a mean-field microkinetic model on rev-vdW-DF2 (worse than guessing on published processes) gives thermal ALD of ZrSi2 on Si-terminated ZrSi2(021) (axes c < a < b) from Zr(N(CH3)2)4, then SiCl4, then H2 (doses: 10 Pa for 2 s then 100 Pa for 10 s then 100 Pa for 10 s, with 5 s purges) (remark: this model missed its lab check; growth from the precursor alone may be false; the model has no sink for the precursor's carbon, so any that stays limits growth; no growth of ZrSi2, with solid ZrN favoured; that may be false, as this functional puts deposition too far uphill) a net Si GPC at 100 °C of 0.00 atoms/nm² and a net Zr GPC at 100 °C of 0.00 atoms/nm².
a mean-field microkinetic model on optB88-vdW//rev-vdW-DF2 (worse than guessing on published processes) predicts that thermal ALD of Ti5Si3 on Si/Ti-terminated Ti5Si3(0001) from Ti(N(CH3)2)2Cl2, then SiH3N(CH3)2 (doses: 10 Pa for 2 s then 100 Pa for 10 s, with 5 s purges) (remark: this model missed its lab check; growth from the precursor alone may be false; the model has no sink for the precursor's carbon, so any that stays limits growth; no growth of Ti5Si3, with solid SiC favoured; that may be false, as this functional puts deposition too far uphill; not yet steady) has a net Si GPC at 300 °C of 0.087 atoms/nm² and a net Ti GPC at 300 °C of 0.043 atoms/nm².
a mean-field microkinetic model on optB88-vdW//rev-vdW-DF2 (worse than guessing on published processes) predicts that thermal ALD TiSi2 from TiI4 + SiHCl3 + H2 (in that order) on Si/Ti-terminated C54-TiSi2(131), a < b < c convention (doses: 10 Pa for 2 s then 100 Pa for 10 s then 100 Pa for 10 s, with 5 s purges) (remark: this model missed its lab check; some by-products' volatility is assumed; no growth of TiSi2; that may be false, as this functional puts deposition too far uphill) has a net Si GPC at 100 °C of -0.019 atoms/nm² and a net Ti GPC at 100 °C of 0.00 atoms/nm².